sX-LDA gives the (11-20) La₂LuScO₆ surface (No. 156) (7.4 Å slab) a CBM depth below vacuum of 1.24 eV.
PET-MAD-S 1.6 (machine-learned potential) predicts that the (0001) Zr₃N₂ surface (No. 167) (10.4 Å slab) has a surface energy σ of 2.57 J m-2.
r2SCAN gives a neutral La-on-Ni antisite (site 1 of 3) in La2Ni4AgP3 (P-4m2) (30-atom cell) an average outward relaxation of the first-neighbor shell around the defect of 0.333 Å and a largest displacement of a host atom of 0.334 Å.
PBEsol gives the (100) surface of Cs2AgBiCl6 (I4/m) (15.1 Å film) a mean nearest-neighbour (NN) spacing of 2.763 Å, a film thickness measured between the outermost atomic centers of 14.18 Å and a minimum nearest-neighbour distance of 2.417 Å.
r2SCAN+SOC predicts that a substitutional barium impurity at the lanthanum site in La₂Pt₆PdB (No. 166) (substituted fraction x = 1/8) has a density of states within about 0.4 eV of the Fermi energy of 0.504 states/eV per atom.
r2SCAN predicts that a substitutional cadmium impurity at the aluminum site (next to 4 As) in Al₃BP₂As₂ (No. 25) (substituted fraction x = 1/12) has a unit cell dimension a of 3.737 Å, a b-axis length of 3.739 Å, a lattice parameter c of 11.17 Å, a mean distance between the dopant and its 4 nearest neighbours of 2.560 Å and a relative change in mean atomic volume of 0.963 %.
r2SCAN predicts that the (100) titanium monosilicide surface (No. 65) (9.0 Å slab) has a mean nearest-neighbour (NN) spacing of 2.635 Å, a film thickness measured between the outermost atomic centers of 7.373 Å and a minimum nearest-neighbour distance of 2.612 Å.
PET-OMat-S (machine-learned potential) gives a neutral arsenic-on-antimony antisite defect in Hf₄Sb₂AsP (No. 164) (supercell size: 32 atoms, reference: pure elements) a defect formation enthalpy ΔH_f of -0.73 eV.
PBEsol gives the (100) wurtzite-derived Mg₂SbN₃ surface (No. 36) (15.4 Å slab) a surface energy σ of 1.33 J m-2.
r2SCAN predicts that the (010) surface of Ga3Al2PAs4 (Cm) (6.0 Å film) has a VBM depth below vacuum of 5.49 eV.
MACE-MPA-0 (machine-learned potential) predicts that Y2Co2Ga (Cmmm) has an incompressibility of 83 GPa.
mTASK gives a substitutional zinc impurity at the cobalt site in CsCl-type cobalt monosilicide (doped with 6.25% zinc) a density of states within about 0.4 eV of the Fermi energy of 0.497 states/eV per atom, a spin polarization near E_F of -64.14 %, a total spin magnetic moment of the cell of 10.8 Bohr magnetons and a highest spin moment of any atom of 0.855 Bohr magnetons.
r2SCAN predicts that Pb2SSe (Pm) has a unit cell dimension a of 6.091 Å, a b-axis length of 6.092 Å and a lattice parameter c of 9.595 Å.
LDA gives ScCuSe₂ (No. 164) a cell volume per atom of 18.3 A^3/atom.
r2SCAN+D3(BJ) gives Po₂Bi₂S (No. 166) a theoretical direct band gap of 0.194 eV.
HSE06 gives Al₅P₂As₃ (No. 44) a theoretical bandgap energy of 2.02 eV.
HSE06 gives a neutral gallium-on-phosphorus antisite defect in GaAl₄P₄As (No. 82) (40-site supercell) a theoretical largest spacing between adjacent energy levels near the Fermi level of 0.665 eV, a theoretical electronic gap between occupied and empty levels of 0.665 eV, a total spin magnetic moment of the cell of 2 Bohr magnetons and a highest spin moment of any atom of 0.297 Bohr magnetons.
PET-OMAD-S (machine-learned potential) gives a substitutional silicon impurity at the carbon site in Ti₂GaC (No. 160) (substituted fraction x = 1/7) a ΔE_sub of 3.13 eV.
PBEsol gives a neutral chromium vacancy (14-fold site) in W₄Cr₅ (No. 139) (Cr-rich limit, 27-atom supercell) a defect formation enthalpy ΔH_f of 2.74 eV.
r2SCAN+SOC predicts that CaRuPd2Ga4 (R-3m) has a density of states within about 0.4 eV of the Fermi energy of 0.382 states/eV per atom.
PBEsol+DMFT gives manganese monogermanide (No. 191) a largest long-lived d-shell local moment in the paramagnetic state of 1.811 Bohr magnetons and an instantaneous d-shell moment (maximum over sites) of 2.543 Bohr magnetons.
PBEsol gives a substitutional bromine impurity at the tellurium site (5-fold site) in Sc₄Te₄Se (No. 12) (substituted fraction x = 1/12) a ΔE_sub of -0.19 eV.
HSE06 predicts that the (100) CaMgIn surface (No. 129) (17.8 Å slab) (remark: doubtful) has a density of states within about 0.2 eV of the Fermi energy of 0.410 states/eV per atom.
PBEsol gives Ni₅Cu (No. 187) a magnetic moment per atom of 0.46 μ_B/atom.
HSE06 predicts that the (100) surface of Mn5Ge (Cmmm) (3.7 Å film) has a magnetic moment per atom of 3.31 μ_B/atom.
r2SCAN predicts that a neutral tellurium vacancy (site 3 of 8) in Hg₁₀SSeTe₈ (No. 1) (supercell size: 40 atoms, reference: pure elements) has a defect formation enthalpy ΔH_f of 1.22 eV.
PBEsol+DMFT gives the (100) surface of LaFeCN (P4/nmm) (5.4 Å film) a largest long-lived d-shell local moment in the paramagnetic state of 1.709 Bohr magnetons, an instantaneous d-shell moment (maximum over sites) of 2.284 Bohr magnetons and a mass enhancement m*/m of 3.005.
PBEsol gives the (110) CaYPt₂ surface (No. 123) (9.8 Å slab) a surface energy σ of 1.04 J m-2.
SOGGA gives the (100) surface of HfZrNb2Sn2 (I4mm) (8.0 Å film) (remark: doubtful: it includes the strain energy of another functional's geometry) a surface energy σ of 2.26 J m-2.
r2SCAN predicts that Lu₄Zr₃O₁₂ (No. 2) has a unit cell dimension a of 6.267 Å, a b-axis length of 6.287 Å and a lattice parameter c of 6.433 Å.
MACE-MPA-0 (machine-learned potential) predicts that the (100) Ag₂AlBO₄ surface (No. 82) (12.0 Å slab) has a surface energy σ of 1.06 J m-2.
r2SCAN predicts that the (11-20) FeCo₄Ni₃ surface (No. 160) (4.9 Å slab) has a density of states within about 0.2 eV of the Fermi energy of 0.894 states/eV per atom, a spin polarization near E_F of -58.70 % and a highest spin moment of any atom of 3.263 Bohr magnetons.